According to r²SCAN on r²SCAN+rVV10 geometries, an N atom (in C6H18N3Si; bonded to 2 C and Si; accepting an H bond from O; one of 3 alike) of reacted SiH(NMe2)3 (split into C6H18N3Si (on O) and H (on Ga)) on amorphous InGaZnO4 bearing 6.9 OH groups per square nanometer (adsorbate coverage of 0.86 per nm²) (remark: one small patch, and a learned potential made the glass; the surface is metastable, as it has a lower form; other products may be lower) has a ground-state partial charge on N from Bader analysis of -1.55 e, a net Bader charge of the core-ionized nitrogen atom, core-hole charge included of -1.33 e, a number of electrons gained by the adsorbate on core-hole formation from Bader analysis, which overestimates the charge transfer of 0.12 and a highest minus lowest initial-state N 1s core-level shift (CLS) among like atoms of 0.45 eV.
At the rev-vdW-DF2 level, Ru(CH3NC(CH3)NCH2)(Me-amd) adsorbed on Ru(0001) (Me-amd: N,N'-dimethylacetamidinate) shows a net atoms-in-molecules (AIM) charge of the adsorbate of -0.87 e, a ΔΦ upon adsorption (1 adsorbate per 1.59 nm²) of -1.28 eV and a highest harmonic vibrational frequency of the adsorbate of 3034 1/cm.
At the DFT (PBEsol) level, polar orthorhombic (Pca21) ZrO2 with Ce on 6.25% of the cation sites ((111) film at -1% biaxial strain, one quasi-random Zr30Ce2O64 cell, uniform polarization reversal through the tetragonal structure) (remark: the same calculation in r2SCAN+rVV10 missed its lab check; real films switch at far lower fields) shows an intrinsic coercive field for forward switching, from the steepest slope of the energy path of 7.6 MV/cm and a backward intrinsic coercive field (maximum-slope estimate from the switching path) of 8.0 MV/cm.
At the r2SCAN meta-GGA level, vacancy-assisted diffusion of substitutional Ga on Rh sites in Rh (path: the lowest for long-range travel) (remark: the same calculation in PBEsol missed its lab check) shows a ΔP_min, lowest principal value of the transition-state elastic dipole tensor less the orientational average of the ground-state one (P > 0 for expansion) of 0.4 eV, a ΔP2 (ΔP1 ≤ ΔP2 ≤ ΔP3), principal values of the saddle-point elastic dipole minus the orientation-averaged ground-state dipole, positive = expansive of 0.6 eV and a largest principal value of the saddle-point elastic dipole tensor relative to the orientationally averaged ground-state dipole tensor (positive for lattice expansion) of 11.0 eV.
At the PW6B95-D3(BJ)//ωB97X-D3(BJ) level, SiH2Cl2 + SiH2I2 → SiHCl2I + SiH3I (gas-phase ligand exchange) (remark: not checked against measurements) shows a ΔH_rxn at 298 K of 1.6 kJ mol⁻¹.
According to transition-state theory on HSE06-D3(BJ)//r²SCAN+rVV10, MoCl5 adsorbed on a full inhibitor layer of butanethiol (bound by BuSH + OH* → C4H9S* + H2O; 5.7 per nm²), less one molecule per cell, on native cobalt oxide, modelled as wurtzite CoO(0001) with 5.7 bridging OH/nm² (A = 1.40 nm², P = 10 Pa) (remark: not checked against measurements; it binds more strongly between the inhibitors; its electronic state is in doubt; rates may be too high at low temperature; the adsorbed precursor has a lower state, perhaps behind a barrier; the adsorbed precursor is ionized, so this holds only at about one per cell; with estimated vibrations) has a log10 θeq of the intact molecule at 400 °C, neglecting reactions of -9.9.
According to HSE06 on r²SCAN+rVV10 geometries, polar orthorhombic (Pca21) Hf0.5Zr0.5O2 with Ti on 6.25% of the cation sites ((111) film at +1% biaxial strain, one quasi-random Hf15Zr15Ti2O64 cell, uniform polarization reversal through the tetragonal structure) (remark: not checked against measurements) has a ferroelectric switching energy barrier of 53.4 meV per formula unit.
At the r²SCAN ΔSCF on r²SCAN+rVV10 geometries level, a surface Ti atom (bonded to 2 H and 8 Si, and to C of the adsorbate; level with the adsorbate-free surface's top heavy atom) beside intact adsorbed Pt(MeCp)Me3 on bare C54-TiSi2(001) (coverage 0.64 per nm²) (remark: its lab check passed, but had no case like this; the thin slab distorts; the surface is metastable, as it has a lower form; partly dissociated, with a bond stretched by over 18%; its calibration, in a metal, may not carry over; at best metastable, as a reacted form is lower) shows a Ti 2p3/2 binding energy (referenced to the Fermi level, calibrated to one measured line) of 454.02 eV.
At the r2SCAN meta-GGA level, H at an interstitial site in amorphous In-Ga-Zn oxide (In:Ga:Zn = 4:1:1 at. ratio) (q = +1, hydroxyl site: O coordinated by In (2.09 Å), In (2.28 Å), In (2.41 Å), next O 2.04 Å away from H) (remark: a learned potential made the glass; this method's wavenumbers just missed their lab check) shows an O-H stretching vibration wavenumber without anharmonic correction of 3638 1/cm, an O–H bond length of 0.972 Å and a H Bader charge of 0.59 e.
At the r²SCAN with HSE06 band edges level, a Ga-on-C substitution in 3C-SiC (remark: this method missed its lab check) shows a minimum stable charge state of -1 e.
At the ωB97M-V//r²SCAN+rVV10 level, AlMe2Cl adsorbed on fluorinated β-Ga2O3(010), with 2.9 terminal F and 8.7 bridging F per nm² (non-dissociative adsorption, θ = 0.73 nm⁻²) (remark: not checked against measurements; the surface is metastable, as it has a lower form; at best metastable, as a reacted form is lower in r2SCAN+rVV10) shows an adsorption energy relative to half a free dimethylaluminium chloride molecule, [AlMe2Cl]2 of -1.65 eV.
At the r²SCAN+rVV10 level, a surface Co atom (bonded to 7 Si, and to O of the adsorbate; 0.5 Å below the adsorbate-free surface's top heavy atom) beside reacted CF3COOH (split into OH (on Co and Si) and C2F3O (on Co and Si)) on clean Si-Co-Si trilayer-terminated CoSi2(111) (adsorbate coverage of 0.91 per nm²) (remark: other products may be lower) shows a smallest bonded Co–Si distance of 2.30 Å, a length of the longest cobalt–silicon bond of 2.37 Å and a distance from surface Co to the bonded O atom of the adsorbate of 2.14 Å.
According to BEEF-vdW on rescaled rev-vdW-DF2 geometries, Zn in place of one Al atom 2.2 Å below the Al/Ir-terminated IrAl(110) surface (remark: the same calculation in rev-vdW-DF2 missed its lab check on pure metals) has a Zn_Al defect formation energy with chemical potentials from solid Zn and solid Al of 1.53 eV and an energy of the impurity at this site relative to the same kind of site 4.4 Å deep (negative means more stable here) of 0.20 eV.
According to r²SCAN+rVV10, the reaction [C4H12NSi]* + Ru(cymene)(chd) → [C4H12NSi]Ru(cymene)* + chd (Ru(cymene)(chd) = (1,3-cyclohexadiene)(p-cymene)ruthenium) at a full inhibitor layer of bis(dimethylamino)dimethylsilane (bound by SiMe2(NMe2)2 + H* → SiC4H12N* + C2H7N; 0.7 per nm²) on methylated amorphous SiO2 with 2.8 Si-CH3/nm² and 1.4 OH/nm² (model of SiOCH) (A = 1.45 nm² per cell) (remark: not checked against measurements; from a constrained structure, not a true saddle; one patch of a glass that a learned potential made; the products lie above the transition state; the slab may have a lower form; the top may be a constrained point on the way into the layer) has an ETS relative to the separated reactants of 1.56 eV.
According to r2SCAN meta-GGA, an In atom (bonded to 4 O and 1 H; to 5 O without the defect; 2.13 Å from the defect) at interstitial H (charge -1; as H on metal; nearest metals Zn at 1.7 Å, Zn at 1.8 Å, In at 2.1 Å, Zn at 3.1 Å and Zn at 3.7 Å) in a-InZnO (In:Zn = 1:2) (remark: such values missed their lab check, which had only other elements; a learned potential made the glass; usually not the lowest form at this charge) has a ¹¹⁵In NQCC (C_Q) of 251 MHz and a quadrupolar asymmetry of 0.24.
At the DFT-LDA level, monolayer MoS2 sandwiched between two WS2 monolayers in the AbA CaC AbA configuration (stacking order: bottom → top, anions: uppercase, in-plane lattices: strained to match) (remark: not checked against measurements) shows a lattice constant of 3.127 Å, a ΔV (top vacuum − bottom vacuum) of 0.0 mV and a P_2D (out of plane, positive upward) of 0.000 pC/m.